First-principles data

[DD-PBE0 on HSE06 geometries] wurtzite GaN (P63mc), Fe on Ga's site next to a vacancy of N, charge +1, spin 5/2, about Cs symmetry, nucleus: Ga with 4 N at 1.94 to 1.95 Å, 3.2 Å from the atom with the most spin: quadrupole coupling eQVzz/h of ⁶⁹Ga = 3.96 MHz, net spin on the atom (in its Voronoi cell) = 0.014 electrons
[HSE06] monoclinic Ga2O3, Ga vacancy, charge -2, spin 1/2, on the Ga site with 4 O at a mean 1.84 Å, about Cs symmetry, nucleus: Ga with 6 O at 1.87 to 2.21 Å, part of the defect, 6.55 Å from the atom with the most spin (remark: the state is in doubt): quadrupole coupling eQVzz/h of ⁶⁹Ga = -38.0 MHz, field-gradient asymmetry η = 0.62, net spin on the atom (in its Voronoi cell) = 0.000 electrons
[DD-PBE0 on HSE06 geometries] InGaZnO4 (P2/m), complex formed by a Ga vacancy and Sn at the Ga position, Ga and Zn ordered in rows, charge -1, spin 1/2, about C1 symmetry, nucleus: Ga with 5 O at 1.85 to 2.21 Å, 1.88 Å from the atom with the most spin (remark: this charge is never the stable one): quadrupole coupling eQVzz/h of ⁶⁹Ga = -13.6 MHz, net spin on the atom (in its Voronoi cell) = -0.009 electrons